Within DFT (r2SCAN), Rh3CuB2 in #12 is found to have an ε_2^inter(3 eV) of 13 and an ε_2^inter(5 eV) of 8.5.

Within DFT (r2SCAN), Ru4GaAl3 in #47 is found to have a spectral reflectance R(λ) at 450 nm of 36 %, a spectral reflectance R(λ) at 550 nm of 22 %, a spectral reflectance R(λ) at 633 nm of 59 % and a spectral reflectance R(λ) at 650 nm of 68 %.

Mg3Pd3Au2 in #47 was studied in DFT (r2SCAN), where its average net Bader charge per Mg atom equals 1.60 e, its average net Bader charge per Pd atom equals -0.79 e and its average net Bader charge per Au atom equals -1.21 e.

C3H8ClNO2 in #19 was studied in r2SCAN with spin–orbit coupling, where its spin splitting of the valence band equals 9 meV and its magnitude of the conduction-band spin splitting equals 0.00 meV.

Within DFT (r2SCAN), Fe3Ni3Ir2 in #71 is found to have a magnetization M of 0.00 μB/atom.

LiIn2PuBr6 in #148 was studied in r2SCAN+rVV10, where its shortest Li–Br bond length equals 2.70 Å, its shortest Pu–Br bond length equals 2.86 Å and its shortest In–Br bond length equals 3.31 Å.

Be2GeSiN4 in #82 was studied in DFT (r2SCAN), where its electron mass m* in the basal (ab) plane equals 0.45 m0 and its effective mass of electrons along the crystallographic c axis equals 0.31 m0.

La8GaSn2 in #12 was studied in DFT (r2SCAN), where its main component V_zz of the EFG tensor at Ga equals 2.71 ×10²¹ V/m², its electric field gradient asymmetry η at the gallium nucleus equals 0.63, its magnitude of C_Q(Ga) equals 11.2 MHz, its position of the highest-frequency peak in the gallium NQR spectrum equals 5.97 MHz, its main component V_zz of the EFG tensor at Sn equals -4.65 ×10²¹ V/m² and its electric field gradient asymmetry η at the tin nucleus equals 0.84.

BaGdAgSe3 in #63 was studied in r2SCAN+rVV10, where its average volume of silver atoms by Bader partitioning equals 20.3 Å^3, its average volume of barium atoms by Bader partitioning equals 26.9 Å^3, its average volume of gadolinium atoms by Bader partitioning equals 17.4 Å^3 and its average volume of selenium atoms by Bader partitioning equals 32.5 Å^3.

Cs2KMn(CN)6 in #14 was studied in DFT (r2SCAN), where its average electron effective mass equals 37.00 m0.

Tl2MnPuCl8 in #10 was studied in hybrid DFT (HSE06), where its theoretical band-gap energy equals 1.20 eV.

Ti3Fe2Cu in #123 was studied in DFT (r2SCAN), where its shortest Ti–Fe bond length equals 2.55 Å and its shortest Ti–Cu bond length equals 2.66 Å.

Within r2SCAN+rVV10, LiPdCl4 in #2 is found to have a B_0 of 22 GPa.

Within DFT (r2SCAN), TcPO5 in #15 is found to have a formation enthalpy of -1.95 eV/atom.

Sc8Co2Ru in #12 was studied in DFT (r2SCAN) (remark: metallic, and in good metals electrons carry most of the heat), where its bulk modulus divided by modulus of rigidity equals 3.16, its longitudinal acoustic velocity equals 5.20 km/s, its transverse speed of sound equals 2.45 km/s, its mean sound velocity v_m equals 2.76 km/s, its Θ_D equals 306 K and its lower limit of lattice thermal conductivity equals 0.78 W/(m K).

Within DFT (r2SCAN), Sr2Pt4InSb3 in #115 is found to have a 5d orbital population per Pt atom (occupied states) of 9.2, a Pt 5d-band center vs. E_F (occupied states) of -3.51 eV, a 5s orbital population per In atom (occupied states) of 1.3, an In 5s-band center vs. E_F (occupied states) of -5.98 eV, a 5p orbital population per In atom (occupied states) of 2.2 and an In 5p-band center vs. E_F (occupied states) of -3.33 eV.